DFT results

crystal	system	method	remark	shortest Ru-Ir distance from the solute [Å]	Bader charge of the Ru solute [e]	Voronoi volume of the Ru solute [Å³]
Ru at the Ir(111)/bcc Ta(110) coincidence interface	most stable site, one solute atom per 0.77 nm², matched at 6:5 surface cells, rotated by 19.5°, Ta strained by 0.8% and -1.3%	r²SCAN	an idealized interface, with no sites tried inside the Ta	2.67	0.37	14.1